crystal; symmetry; theory; result
Ba2Au4InAl3; P-4m2; r2SCAN meta-GGA; "average partial charge on barium by Bader partitioning 1.29 e; average partial charge on gold by Bader partitioning -1.74 e; average partial charge on indium by Bader partitioning 0.34 e; average partial charge on aluminum by Bader partitioning 1.34 e"
CsThBr5; C2/c; r2SCAN+rVV10; "average partial charge on cesium by Bader partitioning 0.87 e; average partial charge on thorium by Bader partitioning 2.44 e; average partial charge on bromine by Bader partitioning -0.66 e"
Hf3Fe2Rh; P4/mmm; r2SCAN meta-GGA; "average partial charge on hafnium by Bader partitioning 1.37 e; average partial charge on iron by Bader partitioning -1.28 e; average partial charge on rhodium by Bader partitioning -1.55 e"
YBS3; P21/c; r2SCAN meta-GGA; "average partial charge on yttrium by Bader partitioning 2.07 e; average partial charge on boron by Bader partitioning 1.76 e; average partial charge on sulfur by Bader partitioning -1.28 e"
C14H18O4; P21; r2SCAN+rVV10; "average partial charge on carbon by Bader partitioning 0.28 e; average partial charge on hydrogen by Bader partitioning 0.05 e; average partial charge on oxygen by Bader partitioning -1.18 e"
La2MgRu2; C2/c; r2SCAN meta-GGA; "average partial charge on lanthanum by Bader partitioning 1.08 e; average partial charge on magnesium by Bader partitioning 1.37 e; average partial charge on ruthenium by Bader partitioning -1.76 e"
Sr2ZnGe; P21/m; r2SCAN meta-GGA; "average partial charge on strontium by Bader partitioning 1.31 e; average partial charge on zinc by Bader partitioning -0.84 e; average partial charge on germanium by Bader partitioning -1.78 e"
NaZn13-type LaCo13; -; r2SCAN meta-GGA; "average partial charge on lanthanum by Bader partitioning 1.58 e; average partial charge on cobalt by Bader partitioning -0.12 e"
Ba2IrPdAl4; Amm2; r2SCAN meta-GGA; "average partial charge on barium by Bader partitioning 1.18 e; average partial charge on iridium by Bader partitioning -4.16 e; average partial charge on palladium by Bader partitioning -2.88 e; average partial charge on aluminum by Bader partitioning 1.17 e"
Ba3LuSb3; C2/c; r2SCAN+rVV10; "average partial charge on barium by Bader partitioning 1.26 e; average partial charge on lutetium by Bader partitioning 1.61 e; average partial charge on antimony by Bader partitioning -1.80 e"
Ti5Nb2Mo4; P-1; r2SCAN meta-GGA; "average partial charge on titanium by Bader partitioning 0.71 e; average partial charge on niobium by Bader partitioning -0.20 e; average partial charge on molybdenum by Bader partitioning -0.79 e"
Ca2Cu6P5; I4/mmm; r2SCAN meta-GGA; "average partial charge on calcium by Bader partitioning 1.41 e; average partial charge on copper by Bader partitioning 0.23 e; average partial charge on phosphorus by Bader partitioning -0.84 e"
TiCu2Zn2; Immm; r2SCAN meta-GGA; "average partial charge on titanium by Bader partitioning 1.17 e; average partial charge on copper by Bader partitioning -0.26 e; average partial charge on zinc by Bader partitioning -0.33 e"
CaAl2Si2-type BaMg2As2; -; r2SCAN+rVV10; "average partial charge on barium by Bader partitioning 1.33 e; average partial charge on magnesium by Bader partitioning 1.58 e; average partial charge on arsenic by Bader partitioning -2.25 e"
ZrCoPtZn; F-43m; r2SCAN meta-GGA; "average partial charge on zirconium by Bader partitioning 1.69 e; average partial charge on cobalt by Bader partitioning -0.28 e; average partial charge on platinum by Bader partitioning -1.64 e; average partial charge on zinc by Bader partitioning 0.22 e"
La6Ge2Bi3Te; C2/m; r2SCAN+rVV10; "average partial charge on lanthanum by Bader partitioning 1.54 e; average partial charge on germanium by Bader partitioning -1.75 e; average partial charge on bismuth by Bader partitioning -1.47 e; average partial charge on tellurium by Bader partitioning -1.31 e"
Ti2NbGa2; P4/mbm; r2SCAN meta-GGA; "average partial charge on titanium by Bader partitioning 1.20 e; average partial charge on niobium by Bader partitioning 0.19 e; average partial charge on gallium by Bader partitioning -1.29 e"
LaMnCo2; R-3m; r2SCAN meta-GGA; "average partial charge on lanthanum by Bader partitioning 1.34 e; average partial charge on manganese by Bader partitioning 0.11 e; average partial charge on cobalt by Bader partitioning -0.72 e"
Ca3(SeO3)2I2; C2/c; r2SCAN meta-GGA; "average partial charge on calcium by Bader partitioning 1.63 e; average partial charge on selenium by Bader partitioning 2.03 e; average partial charge on iodine by Bader partitioning -0.74 e; average partial charge on oxygen by Bader partitioning -1.25 e"
Pd7O8; Pm-3; r2SCAN meta-GGA; "average partial charge on palladium by Bader partitioning 1.00 e; average partial charge on oxygen by Bader partitioning -0.88 e"
NaNiPu2S4; Cmcm; r2SCAN meta-GGA; "average partial charge on sodium by Bader partitioning 0.90 e; average partial charge on nickel by Bader partitioning 0.43 e; average partial charge on plutonium by Bader partitioning 1.75 e; average partial charge on sulfur by Bader partitioning -1.21 e"
PaI4Cl; I4/m; r2SCAN+rVV10; "average partial charge on protactinium by Bader partitioning 2.24 e; average partial charge on iodine by Bader partitioning -0.40 e; average partial charge on chlorine by Bader partitioning -0.65 e"
Pt3CuAg2; P-3m1; r2SCAN meta-GGA; "average partial charge on platinum by Bader partitioning -0.27 e; average partial charge on copper by Bader partitioning 0.38 e; average partial charge on silver by Bader partitioning 0.22 e"
C24H14; P21/c; r2SCAN+rVV10; "average partial charge on carbon by Bader partitioning -0.03 e; average partial charge on hydrogen by Bader partitioning 0.05 e"